First-principles data

| compound | space group | case | functional | remark | result |
|---|---|---|---|---|---|
| Ti2AlC MAX phase | P63/mmc | - | SOGGA | - | D(E) averaged from about 0.4 eV below to about 0.4 eV above EF 0.396 states/eV per atom |
| Mn2PAs | Pmn21 | (100) surface, 9.7 Å film | HSE06 | doubtful: it includes the strain energy of another functional's geometry | surface formation energy 0.76 J m-2 |
| monoclinic Na₄RbI₅ | C2/m | (110) facet, d_slab = 8.8 Å | LDA | - | IP 5.74 eV |
| mullite-type Al₄Bi₂O₉ | - | substitutional Zn on the Bi site, 1 out of 4 | SOGGA | - | cell spin magnetic moment 0.965 μB; maximum site-projected spin moment 0.144 μB |